Simulation summary

Task: estimate the r²SCAN result for a neutral Se vacancy (site 3 of 3) in WSn3S4Se4 [Cm] (24-atom cell, from the pure elements).
Answer: formation energy 1.3 eV

Task: estimate the HSE06 result for a neutral S vacancy (next to 2 Sn and 1 Ti) in WTiSn2S8 [C2/m, No. 12] (24-atom host supercell, chemical potentials taken from the elemental phases) (remark: doubtful: it includes the strain energy of another functional's geometry).
Answer: formation energy 0.4 eV

Q: What does HSE06 give for a neutral As-on-P antisite defect (site 2 of 2) in In6P2AsSb3 [Pmm2, No. 25] (24-atom host supercell, chemical potentials taken from the elemental phases) (remark: doubtful: it includes the strain energy of another functional's geometry)?
A: The formation energy is -0.2 eV.

Q: What does r²SCAN give for a neutral Ni vacancy (4-fold site) in Y2CoNi3Ga4 [P-4m2, No. 115] (30-atom host supercell, chemical potentials taken from the elemental phases)?
A: The formation energy is 1.0 eV.